formula	theory	ΔE(R-3c − this structure) [eV per atom]	ΔE(Pbca − this structure) [eV per atom]
rhodium(III) oxide(II)	rev-vdW-DF2	0.016	0.005